| Crystal | Symmetry | experiment | Theory | Shear modulus [GPa] | Young's modulus [GPa] | Poisson ratio | Density [g/cm³] | Hydrostatic bulk modulus [GPa] | Universal anisotropy index |
|---|---|---|---|---|---|---|---|---|---|
| Hf5Sb9 | #85 | - | r2SCAN | 50.4 | 128 | 0.27 | 9.76 | 91.7 | 0.32 |
| ScGa7 | Fm-3m | - | r2SCAN | 12.3 | 34.9 | 0.42 | 6.30 | 69.4 | 1.4 |
| PS | #14 | PS (α, C2/c): density 2.22 g/cm³ | r²SCAN+rVV10 | 7.9 | 20.0 | 0.27 | 2.18 | 11.3 | 4.6 |
| Y2CoRhC | #123 | - | r2SCAN | 59.8 | 154 | 0.29 | 6.71 | 120 | 1.4 |